Calculated properties

Crystal & Symmetry & Case & Functional & ⟨d$_{NN}$⟩ [Å] & P-site bond length averaged over the 4 nearest neighbours [Å] \\
\hline
ordered In$_{0.5}$Ga$_{0.5}$P$_{0.5}$Sb$_{0.5}$ & P3m1, no. 156 & on the lattice of InGaAsSb & DFT-PBEsol & 2.601 & 2.568 \\